{"formula": "hydroxylated monoclinic HfO2(-111), with 2.3 terminal OH and 2.3 bridging OH per nm²", "case": "I atom (in HfI3; bonded to Hf) of the adsorbed product of the step O-H* + HfI4 → O-HfI3* + HI, coverage 0.76 per nm²", "xc": "r²SCAN+rVV10", "remark": "the product may have lower forms", "internuclear distance of the iodine-hafnium bond [Å]": 2.73, "height above the topmost non-hydrogen atom of the adsorbate-free surface [Å]": 3.0}
{"formula": "tantalum nitride (TaN)", "sg": "P-6m2", "case": "carbon diffusing interstitially, C on the N site with that atom kicked out in the ground state, at the highest saddle point for 3D diffusion, where C has 3 Ta and 3 N neighbors", "xc": "r²SCAN", "minimum C-Ta distance [Å]": 1.97, "minimum C-N distance [Å]": 2.11, "distance from C to the nearest ideal N lattice site [Å]": 1.81, "C hop length [Å]": 1.85}
{"formula": "diamond cubic Si", "sg": "Fd-3m", "case": "Au on Si's site next to In on Si's site, net spin 2 μB at charge 0 and 1 μB at charge -1", "xc": "HSE", "remark": "the spin is unsure; such barriers missed their lab check, and real ones can be far lower", "E_b (Marcus), electron capture, q = 0 [eV]": 0.24, "E_b (Marcus), hole capture, q = -1 [eV]": 0.48}
{"formula": "Pd-Al compound Pd2Al3", "sg": "P-3m1", "case": "vacancy-mediated Al self-diffusion jump, Al(1a) → Al(2d) jump, d = 3.05 Å, fractional displacement (0.33, 0.67, -0.35)", "xc": "PBEsol + a wind-force scattering model", "remark": "the same calculation in r2SCAN missed its lab check; its sign is often wrong in transition metals", "electromigration wind-force coefficient K, Z*_wind × ρ, with j parallel to the jump vector (negative = force in the direction of electron flow) [micro-ohm cm]": -80}
{"formula": "Al(CH3CH(CH2)CH3)2(iPr-amd) adsorbed on Al/Co-terminated CoAl(110)", "case": "iPr-amd: N,N'-diisopropylacetamidinate", "xc": "optB88-vdW//rev-vdW-DF2", "remark": "the same calculation in rev-vdW-DF2 missed its lab check on binding energies", "G_ads (harmonic), 10 Pa, 200 °C [eV]": 0.27, "G_ads (harmonic), 10 Pa, 300 °C [eV]": 0.63, "G_ads (harmonic), 10 Pa, 400 °C [eV]": 1.00}
{"formula": "pair of neutral Co and Sn atoms in vacuum", "case": "vs. E_cm, classical scattering on the repulsive part of V(r), lowest state found", "xc": "scalar-relativistic PBE0", "remark": "not checked against measurements", "momentum-transfer cross section at 100 eV [Å²]": 4.38, "momentum-transfer cross section at 300 eV [Å²]": 2.75, "momentum-transfer cross section at 1000 eV [Å²]": 1.47, "momentum-transfer cross section at 3000 eV [Å²]": 0.788}
{"formula": "amorphous SiO2 containing one OH for every six silicon atoms (simulated as Si36O75H6)", "case": "one triplet O2 molecule", "xc": "transition-state theory on r²SCAN+rVV10", "remark": "not checked against measurements; the glass is a bond-switching model; the search can miss sites where the gas takes an electron or reacts; uncertain by an order of magnitude or more; a real film may be far more permeable", "5-cell median of log₁₀ permeability at 25 °C in the dilute limit, with permeability in mol·m/(m²·s·Pa)": -26.8, "5-cell median of log₁₀ permeability at 200 °C in the dilute limit, with permeability in mol·m/(m²·s·Pa)": -22.3, "5-cell median of log₁₀ permeability at 400 °C in the dilute limit, with permeability in mol·m/(m²·s·Pa)": -19.9}
{"formula": "breaking of the Si-N bond in a cluster model of SiCN, Si(OH)3-NHSi(CH3)3, on reaction with OH⁻ in the aqueous phase", "case": "plus 3 explicit H2O, etchant conc. 1 M, proceeding associatively", "xc": "PBE0-D3(BJ)/SMD//B3LYP-D4", "remark": "this method missed its lab check; the change with temperature is unreliable; ωB97M-V's Si-N barriers are far below those from measured etch rates", "decadic logarithm of the Eyring–Polanyi rate per bond in s⁻¹ at 80 °C with etchant at 1 mol dm⁻³": 3.0}
{"formula": "uncovered Pt(111) substrate", "case": "one impact of a neutral 4 eV Xe atom, projectile launched 45° from the normal, aimed to miss one top-layer platinum atom by 1.61 Å and another by 1.20 Å, 0 K substrate, taken when the projectile feels the strongest force", "xc": "PBEsol on r²SCAN geometries", "remark": "not checked against measurements; one trajectory, not a mean", "PE vs. resting slab + distant projectile [eV]": 0.80}
{"formula": "amorphous In-Ga-Zn oxide (In:Ga:Zn = 3:1:1)", "case": "O atom (bonded to 3 In and 1 Zn; 2.85 Å from the defect) at an O vacancy (charge 0; the missing O was bonded to 3 In and 1 Ga; nearest metals Ga at 1.6 Å, In at 1.8 Å, In at 2.4 Å, In at 2.7 Å and In at 3.4 Å)", "xc": "LAK on r²SCAN geometries", "remark": "such values missed their lab check; a learned potential made the glass", "NQCC C_Q for ¹⁷O [MHz]": 1.99}
{"formula": "a-InGaZnO4", "case": "O atom (bonded to 2 In, 1 Ga and 1 Zn; 2.01 Å from the defect) at interstitial H (charge +1; as a hydroxyl; nearest metals Zn at 2.2 Å, In at 2.5 Å, In at 2.6 Å, Ga at 2.6 Å and In at 2.7 Å)", "xc": "LAK on r²SCAN geometries", "remark": "such values missed their lab check; a learned potential made the glass", "NQCC C_Q for ¹⁷O [MHz]": 4.13}
{"formula": "BEt3 adsorbed on α-cristobalite SiO2(101) with 4.9 single silanols per nm²", "case": "0.61 intact molecules per nm²", "xc": "r²SCAN+rVV10", "adsorption-induced deformation energy of the surface [eV]": 0.08, "distortion energy of the adsorbate, E_dist,ads [eV]": 0.14, "adsorbate-surface interaction energy relative to the deformed fragments [eV]": -0.77, "E_ads,nl (nonlocal dispersion part of the adsorption energy) [eV]": -0.37}